1T-TiSe$_{2}$ | r2SCAN+rVV10 | density of electronic states g(E) within roughly 0.2 eV on either side of the Fermi level 0.199 states/eV per atom | average electron speed at the Fermi level 3.448 10⁵ m/s
TaNbCo6 [P-6m2] | PBE (remark: doubtful: the k-mesh, or the interpolation on it, may be too coarse) | density of electronic states g(E) within roughly 0.2 eV on either side of the Fermi level 0.995 states/eV per atom